formula; space group; functional; result
TaAlPbSrO6; No. 216; LDA; average electron effective mass 0.42 m0
chalcopyrite AgTlSe2; I-42d; HSE; formation energy from the elements -0.27 eV per atom